Calculated properties

1. SiGe2Sb3Te9 in Cm: rev-vdW-DF2 Ge–neighbour distance averaged over the 6 closest atoms 2.970 Å, Si–neighbour distance averaged over the 6 closest atoms 2.863 Å
2. calcium lanthanum selenide (CaLa3Se4) in Pm-3m, Xe_i (q = 0) defect, 32-atom cell: BEEF-vdW D(E) averaged from about 0.4 eV below to about 0.4 eV above E_F 0.582 states/eV per atom
3. β-WP2, Fe_W defect, 1 in 12: DFT (PBEsol) substitution energy 0.90 eV
4. NbW2 intermetallic in Cmmm, (010) surface, 13.5 Å film: r2SCAN+SOC work function 4.64 eV
5. NbPt9Zn2 in P4/mmm, Al substituting for Zn, 1 in 4: HSE06 hybrid DFT substitution energy -1.58 eV
6. InGa4As4Sb in Cm, (010) surface, 6.2 Å film: r2SCAN meta-GGA conduction band minimum below the vacuum level 4.61 eV
7. LiSr2SiO4F in P21/m: evGW0@r2SCAN calculated widest gap in the density of states around E_F 7.817 eV, calculated E_LUMO − E_HOMO 7.817 eV
8. A15 SnTa3, Cu_Sn defect, 1 in 8: GAM D(E) averaged from about 0.4 eV below to about 0.4 eV above E_F 1.043 states/eV per atom
9. (010)-oriented Al2InNiIr2Ti3 surface in Amm2, 18.7 Å film: HSE12s (remark: doubtful: it includes the strain energy of another functional's geometry) γ_surf 2.97 J m-2
10. In4N2PAs in P3m1, Va_In (q = 0) defect (next to 3 N), 32-atom cell: DFT-LDA D(E) averaged from about 0.4 eV below to about 0.4 eV above E_F 0.306 states/eV per atom
11. ScClI2 in C2/m: r2SCAN+D3(BJ) cell length a 7.149 Å, length of lattice vector b 11.72 Å, lattice parameter c 7.199 Å, conventional-cell β 108.1 deg
12. Ba2In2O5 in P4/mmm, Hg substituting for In, 1 in 8: mBJ net μ_spin per cell 1 Bohr magnetons, maximum site-projected spin moment 0.176 Bohr magnetons
13. scheelite-type ReKO4: DD-r2SCANH calculated widest gap in the density of states around E_F 7.634 eV, calculated E_LUMO − E_HOMO 7.634 eV
14. La3TiSb5 in P63/mcm, As substituting for Sb (8-fold site), 1 in 20: r2SCAN+SOC D(E) averaged from about 0.4 eV below to about 0.4 eV above E_F 0.315 states/eV per atom
15. Co3BSn in Pm-3m: MS-PBEl D(E) averaged from about 0.4 eV below to about 0.4 eV above E_F 0.775 states/eV per atom
16. Sc6RuIr4 intermetallic in Immm: r2SCAN meta-GGA formation energy -0.96 eV/atom
17. Ni6Ga8Al intermetallic in R-3, Ge_Ga defect (6-fold site), 1 in 16: HSE06 hybrid DFT substitution energy 0.38 eV
18. yttrium silver sulfide (YAgS2) in P2/m, Hg_Ag defect, 1 in 8: DFT (PBEsol) (remark: doubtful) net μ_spin per cell 0.171 Bohr magnetons, maximum site-projected spin moment 0.033 Bohr magnetons
19. PuNi5 in P6/mmm, Co substituting for Ni (6-fold site), 1 in 30: DFT-LDA (remark: doubtful) substitution energy 0.09 eV
20. vanadium iron cobalt boride (VFeCo4B8) in C2/m: r2SCAN+rVV10 net magnetic moment μ 0.19 Bohr magnetons per atom
21. NaAuO2 in Cmcm: SevenNet-0 (machine-learned potential) formation energy -0.77 eV/atom
22. MgY2Sc intermetallic in P4mm: SCAN+rVV10 D(E) averaged from about 0.2 eV below to about 0.2 eV above E_F 1.400 states/eV per atom, mean Fermi velocity ⟨v_F⟩ 2.026 10⁵ m/s
23. Y2IrRh intermetallic in P4/mmm, Au_Rh defect, 1 in 8: TASK D(E) averaged from about 0.4 eV below to about 0.4 eV above E_F 0.389 states/eV per atom
24. (001)-oriented CaSe2O5 surface in C2/c, 8.0 Å film: DFT (PBEsol) valence band maximum below the vacuum level 6.45 eV
25. titanium tungsten carbide (Ti2W2C3) in R3m, Va_C (q = 0) defect (next to 6 Ti), 28-atom cell, from the pure elements: HSE06 hybrid DFT (remark: doubtful: it includes the strain energy of another functional's geometry) E_form 1.76 eV
26. GeO, Al substituting for Ge in a sheet, 12.5% Al: r2SCAN meta-GGA (remark: doubtful) calculated widest gap in the density of states around E_F 1.416 eV
27. tungsten cobalt germanide (WCoGe) in Pnma: MACE-MPA-0 (machine-learned potential) formation energy -0.05 eV/atom
28. La2PTe in R3m: HSE06 hybrid DFT D(E) averaged from about 0.4 eV below to about 0.4 eV above E_F 0.450 states/eV per atom
29. gallium aluminum arsenide (Ga4AlAs5) in Cm, (010) surface, 4.0 Å film: r2SCAN+D3(BJ) calculated direct gap E_g,dir 2.158 eV; vs measured: Al0.2Ga0.8As (alloy, F-43m): band gap = 1.7 eV (film, host layers of quantum well solar cell)
30. Ir5Pt in Cmmm: DFT (PBEsol) frequency of the lowest Γ-point optical mode (negative values denote imaginary frequencies) 114.9 cm^-1
31. rubidium mercury oxide (Rb4Hg2O) in C2/m, (110) surface, 12.3 Å film: r2SCAN meta-GGA ⟨d_NN⟩ 2.730 Å, slab thickness between the outermost nuclei 11.04 Å, minimum distance between any two atoms 2.581 Å
32. strontium scandium bismuth oxide (Sr2ScBiO6) in R-3, (11-20) surface, 11.6 Å film: HSE06 hybrid DFT γ_surf 1.12 J m-2